Computed values

Ga$_5$Pd (No. 140) by PBEsol → net spin moment 0.00 μB per atom
Cl$_6$Cu$_2$Tc (No. 148) by r2SCAN+rVV10 → net spin moment 0.00 μB per atom
Mg(BF4)F (C2/c) by r2SCAN → net spin moment 0.00 μB per atom
barium zinc oxide (No. 152) by r2SCAN → net spin moment 0.00 μB per atom
La$_{32}$N$_{31}$S (No. 221) by r2SCAN → net spin moment 0.00 μB per atom
Ni2O(PO4) (I41/amd) by r2SCAN+U → net spin moment 0.38 μB per atom
Sr3AgSn12O16 (P1) by r2SCAN → net spin moment 0.00 μB per atom
Sb$_3$ZnZr$_5$ (No. 193) by r2SCAN → net spin moment 0.00 μB per atom
LiPt$_7$ (No. 225) by LDA → net spin moment 0.00 μB per atom
Ag$_{16}$Cu$_8$IrO$_{32}$P$_7$ (No. 1) by r2SCAN → net spin moment 0.00 μB per atom
Suzuki-type Cl$_8$Li$_6$Mg by r2SCAN+rVV10 → net spin moment 0.00 μB per atom
Ca$_{11}$CuO$_{16}$Sr$_4$ (No. 139) by r2SCAN0 (remark: the magnetic order is undecided) → net spin moment 0.03 μB per atom